Calculated properties

Within DFT-LDA, a neutral K interstitial in K2NaRhH6 [P-3m1] (30-atom cell, from the pure elements) (remark: doubtful: it includes the strain energy of another functional's geometry) is found to have a formation energy of 0.93 eV.
Within r2SCAN+SOC, cubic SrPtIn [P213] is found to have an electronic density of states near the Fermi level (within about 0.4 eV) of 0.473 states/eV per atom.
the (010) monoclinic K2CdSbH surface [P21/m] (slab thickness = 9.6 Å) was studied in HSE06 hybrid DFT, where its surface energy σ equals 0.30 J/m².
The (11-20) surface of UBi2O6 [P-3m1] (3.9 Å film) was studied in DFT (PBEsol), where its electron affinity χ equals 4.01 eV.
tetragonal LiCa2NTe [P4/mmm] was studied in HSE06 hybrid DFT, where its calculated largest eigenvalue gap in the neighborhood of the Fermi level equals 1.332 eV and its calculated energy separation between the highest filled and lowest empty states equals 1.332 eV.
Bi substituting for Si in Cu2CdSiSe2Te2 [C2] (1 in 5) was studied in TM (remark: doubtful: the moment doesn't fit the electron count, so bands are partly filled on this k-mesh), where its cell spin magnetic moment equals 0.751 Bohr magnetons and its largest on-site spin moment equals 0.084 Bohr magnetons.
Sb6Se4Te5 [P-1] was studied in MS-PBEl, where its calculated energy separation between the highest filled and lowest empty states equals 0.000 eV.
Within HSE06 hybrid DFT, the (11-20) surface of RbKZn2P2 [P-3m1] (6.1 Å film) is found to have a surface energy σ of 0.51 J/m².